First-principles data

H-terminated Ge(110) except at the reaction site, reaction Si2Cl6(g) → Si2Cl5* + Cl* (dissociative adsorption) at two bonded surface atoms (bare Ge and bare Ge), 1.36 nm² cell by RPBE//r²SCAN+rVV10 (remark: r2SCAN+rVV10 missed its lab check on barriers) => E$_a$ (relative to the adsorbed state) 0.67 eV, energy of the transition state above the separated reactants 1.03 eV, reverse activation barrier E$_a$(rev) 1.02 eV, overall reaction barrier, maximum energy rise from any state to a subsequent state 1.03 eV
GaN(0001), with three Cl for every four top Ga atoms, ligand transfer Cl* + Hhfac → hfac* + HCl, which hands hfac to a top Ga atom (originally bonded to 3 N and 2 Cl), 1.05 nm² cell by HSE06-D3(BJ)//r²SCAN+rVV10 (remark: not checked against measurements; other bonds change too; the polar slab has an unscreened field) => energy change of reaction, separated reactants to products after desorption 0.62 eV, energy of reaction from the isolated reactants to the adsorbed products, without desorption 0.60 eV
β-Si$_3$N$_4$, Ge substitutional on Si complexed with a Hf substitutional on Si, net spin 1 μB at charge -1 and 0 μB at charge -2, in a metastable form at charge -1 by HISS (remark: it has rearranged away from the named sites; one charge is never the lowest (negative U); such values missed their lab check) => vertical photoluminescence energy for electron capture at charge -1 1.58 eV, vertical photoionisation energy for electron release from charge state -2 4.71 eV, photon energy of vertical emission on hole capture at charge -2, if radiative 1.92 eV, vertical absorption energy for exciting a valence band electron to the defect at charge -1 5.04 eV
the reaction CH3OH* → CH3O* + H* on Ru(0001) precovered with 1.3 hfac per nm², 1.59 nm² cell, hfac: hexafluoroacetylacetonate by harmonic transition-state theory on rev-vdW-DF2 (remark: this method missed its lab check on clean surfaces' barriers; the barrier may be too high, as the path starts above the reactants' lowest state; any barrier to entering the layer is left out) => log10 of the reactive sticking coefficient at 300 °C, neglecting site blocking by the layer -1.6
otherwise H-covered Si(110), band of the Si-H stretch of SiH bonded to three Si (2 modes per cell) beside the reacting site before the step SiH3Cl(g) → SiH3* + Cl* (at two bonded surface atoms (bare Si and bare Si)), 1.3 nm² cell by PBEsol (remark: not checked against measurements; rough, from few k-points) => infrared band strength per cell, summed over the two in-plane axes 150 km/mol
HfSiO$_4$ (space group I4$_1$/amd, No. 141), Al substitutional on Si complexed with a B substitutional on Si, in its lowest form at each charge by HSEsol (remark: the supercell may bias an open shell's anisotropy; not checked against measurements) => strain derivative of the defect formation energy, dE_f/dε, for biaxial tension in the (001) plane, q = -1, E$_F$ at the VBM 20 meV/%, rate of change of the formation energy with uniaxial-stress tensile strain along [100], q = -1, Fermi energy at the valence band edge, lowest value over orientations -19 meV/%, upper limit over orientations of the formation energy vs. tensile strain slope, uniaxial stress along [100], charge -1, Fermi energy at the valence band edge 38 meV/%
Mn on the Mo site at the (114)[1$\bar{1}$0] symmetric tilt grain boundary in C11b MoSi$_2$, substituting on the most compressed Mo site, one solute atom per 0.81 nm² by r2SCAN (remark: not checked against measurements) => solute binding energy relative to a substitutional site in bulk MoSi$_2$, negative if bound -0.05 eV
gaseous SeMePh, name: methyl(phenyl)selenium by binary-encounter-Bethe (BEB) theory on Hartree-Fock orbitals with an ωB97M-V threshold (remark: not checked against measurements) => total electron ionization cross section at 8 eV 0.0631 Å², total electron ionization cross section at 10 eV 0.777 Å², total electron ionization cross section at 12 eV 1.93 Å², total electron ionization cross section at 15 eV 4.06 Å², total electron ionization cross section at 20 eV 8.12 Å², total electron ionization cross section at 30 eV 14.0 Å²
C dangling bond (backed by three Si) with added OH near the interface of Al2O3 on 4H-SiC(0001), 1.0 Å into the 4H-SiC from interface 2, the C face, (000-1), of 4H-SiC against Al2O3 by TASK (remark: one site in one model; a metastable level in HSE06; a lower structure may be missing; includes a wider rearrangement of the stack; involves a charge that breaks a bond of the interface's own; the carrier is trapped on other atoms nearby; its depth differs with its charge; the same calculation in HSE06 missed its lab check) => 0/-2 CTL referenced to the 4H-SiC VBM 0.46 eV
a-InGaZnO (In:Ga:Zn = 3:1:2), O atom (bonded to 3 In and 1 Zn; 3.99 Å from the defect) at an O vacancy holding two H (charge +2; as one H on metal and a hydroxyl; the missing O was bonded to 1 In and 2 Zn; nearest metals Zn at 1.9 Å, Zn at 2.0 Å, In at 2.1 Å, In at 3.3 Å and Ga at 3.4 Å) by HSE06 on r²SCAN geometries (remark: such values missed their lab check; a learned potential made the glass) => ¹⁷O NMR quadrupolar coupling parameter C_Q 0.85 MHz
wurtzite AlN (space group P63mc), Ge on Al's site next to Mg on Al's site, charge +1, spin 1/2, about Cs symmetry, nucleus: Al with 4 N at 1.87 to 1.91 Å, 1.91 Å from the atom with the most spin, mean of 2 alike by DD-PBE0 on HSE06 geometries => quadrupole coupling constant C$_Q$(²⁷Al) 5.87 MHz, Voronoi atomic spin population ρ -0.004 electrons
cubic In$_2$O$_3$ (space group Ia-3) in which Mn replaces 3.12% of the In atoms (9.5×10²⁰ cm⁻³), periodic array of neutral dopants, site beside 6 O, at the undoped r2SCAN lattice, site symmetry 2, no spin-orbit coupling by r2SCAN (remark: not checked against measurements; another form is close in energy, and other methods may prefer it) => root-mean-square matrix element for electron scattering by dopants, multiplied by the cell volume, at wavevector transfer 0.62 Å⁻¹ and 1.21 eV from the band edge 43 eV Å³
γ-InSe (R3m) with 2 % of the Se atoms substituted by As, i.e. 3.4×10²⁰ As per cm³, bulk layered crystal, periodic array of neutral dopants, site beside 3 In (in its layer's lower half, along z), at the undoped r2SCAN+rVV10 lattice, site symmetry 3m by r²SCAN on r²SCAN+rVV10 geometries (remark: not checked against measurements; another form is close in energy, and other methods may prefer it) => SOC correction to E$_V$ − E$_F$ in a rigid-band model of the pristine host at equal hole density 0.012 eV
InGaZnO4 (space group P2/m), W on Ga's site, Ga and Zn ordered in rows, charge +2, spin 1/2, about Cs symmetry, nucleus: Ga with 5 O at 1.85 to 2.14 Å, 3.4 Å from the atom with the most spin, mean of 2 alike by HSE06 (remark: sensitive to the k-mesh; the isotropic part lacks core polarization) => ⁶⁹Ga isotropic hyperfine coupling 17.2 MHz, axial hyperfine coupling constant b of ⁶⁹Ga (with A∥ = a + 2b) 0.77 MHz
BP (F-43m) at 6.25% S occupancy of the P site (2.7×10²¹ S atoms per cm³), periodic array of neutral dopants, at the undoped r2SCAN lattice, no spin-orbit coupling by TASK on r²SCAN geometries (remark: not checked against measurements) => band velocity at the Fermi surface normalized to the undoped band's (corrected for the dopant array's band folding) 0.98, spectral weight of the band crossing E$_F$ after unfolding 94 %, S contribution to the band at the Fermi level 7.0 %, replaced-atom character of the undoped band at the Fermi surface 3.9 %
bare C54-TiSi2(001), surface Si atom (bonded to Si and 4 Ti, and to Zr of the adsorbate; 0.3 Å below the adsorbate-free surface's top heavy atom) beside intact adsorbed Zr(NMe2)4, coverage 0.64 per nm² by PBEsol ΔSCF on r²SCAN+rVV10 geometries (remark: its lab check passed, but had no case like this; the thin slab distorts; the surface is metastable, as it has a lower form; a bond of the surface opens) => BE(Si 2p3/2) relative to the Fermi edge with single-line experimental calibration 98.90 eV, Si 2p3/2 binding energy shift relative to the substrate peak -0.26 eV
OH-terminated α-cristobalite SiO$_2$(101) with 4.9 single Si-OH groups per nm², band of the C-O stretch of CO bonded to Ru (the lower in wavenumber of 2 such; one mode per cell) at the reacting site after the step Ru(chd)(CO)3 → Ru(chd)(CO)2* + CO (chd = 1,3-cyclohexadiene), 1.6 nm² cell by PBEsol (remark: such values missed their lab check in r2SCAN+rVV10; the product may have lower forms) => harmonic vibrational frequency 1884 cm⁻¹
RuTi intermetallic (space group Pm$\bar{3}$m, No. 221), La diffusion by exchange with a vacancy, starting from La on Ru's site and a vacancy of Ru, whose lowest pair has La moved to Ti's site by r2SCAN (remark: not checked against measurements; a structure wasn't relaxed in its final electronic state; may not be converged with the cell's size; the host rearranges differently round the pair and the lone vacancy) => vacancy–solute binding energy, positive for attraction 1.47 eV
m-HfO$_2$, Sn substitutional on Hf complexed with a W substitutional on Hf, charge 0, spin 1, about C1 symmetry, nucleus: Hf with 7 O at 2.05 to 2.24 Å, 3.56 Å from the atom with the most spin, mean of 2 alike by HSE06 (remark: hardly checked against measurements for such a metal; the isotropic part lacks core polarization) => smallest-magnitude principal value of the ¹⁷⁷Hf hyperfine tensor 4.46 MHz, ¹⁷⁷Hf principal hyperfine coupling constant (middle by magnitude) 4.82 MHz, principal component of A(¹⁷⁷Hf) with the largest absolute value 5.32 MHz
gas-phase reaction between VOCl$_3$ and HI yielding the addition product V(OH)Cl$_3$I by PBE0-D3(BJ)//ωB97X-D3(BJ) (remark: not checked against measurements) => singlet TS enthalpy relative to isolated reactants (T = 298 K) 82.4 kJ mol⁻¹
zinc blende GaAs, Si substitutional on Ga complexed with a vacancy on the Ga sublattice, in its lowest form at each charge by HSE06 => relaxation volume in charge state -2 with the Fermi level at the valence band maximum -19.2 Å³, relaxation volume for q = -2, E$_F$ at the CBM -56.7 Å³, min. slope of formation energy vs. (001) biaxial tensile strain across orientational variants of the defect, q = -2, E$_F$ = VBM 87 meV/%, maximum dE_f/dε over defect orientations for biaxial tensile strain in the (001) plane, q = -2, E$_F$ at the VBM 105 meV/%, rate of change of the formation energy with uniaxial-stress tensile strain along [110], q = -2, Fermi energy at the valence band edge, lowest value over orientations 36 meV/%, upper limit over orientations of the formation energy vs. tensile strain slope, uniaxial stress along [110], charge -2, Fermi energy at the valence band edge 53 meV/%
bare W(110) surface, W atom (in F4W; bonded to 4 F, and to W of the surface) of the adsorbed product of the step WF5* → WF4* + F* (earlier: WF6 dissociates at its bond to F), coverage 0.88 per nm² by r²SCAN+rVV10 (remark: the product may have lower forms) => min. W-F bond distance 1.85 angstrom, length of the longest tungsten–fluorine bond 1.99 angstrom, W–W(surface) bond distance 2.51 angstrom, height along the surface normal, measured from the adsorbate-free slab's topmost heavy atom 2.1 angstrom
hydrolysis of the Si-Si bond in SiF$_3$-SiH(SiH$_3$)$_2$ (a cluster model of silicon) in aqueous solution, 3 further explicit waters, in pure water, associative path by ωB97M-V/C-PCM//B3LYP-D4 (remark: this method missed its lab check) => reactant-complex free energy at 25 °C, referenced to the free reactants 22.8 kJ mol⁻¹, relative Gibbs energy of TS1 (Si-O formation, 25 °C, separated reactants taken as zero) 30.1 kJ mol⁻¹, Gibbs energy change from the separated reactants to the first intermediate (adduct) at 25 °C 20.5 kJ mol⁻¹, Gibbs energy of the Si–O bond-forming transition state (TS2) at 25 °C measured from the reactants at infinite separation 43.2 kJ mol⁻¹, G$_{rel}$ of intermediate 2 (adduct, 25 °C, reference: reactants at infinite separation) 32.7 kJ mol⁻¹, ΔG(TS3, Si–O cleavage + H transfer) vs. separated reactants at 25 °C 44.7 kJ mol⁻¹
fluorinated bixbyite In$_2$O$_3$(111) with 3.4 F/nm², reaction In(OH)* + 2 F* → In vacancy + InF2(OH)(g) at a top In atom (originally bonded to 3 O and 3 F), 1.78 nm² cell by ωB97M-V//r²SCAN+rVV10 (remark: not checked against measurements) => desorption energy of the etching product 6.80 eV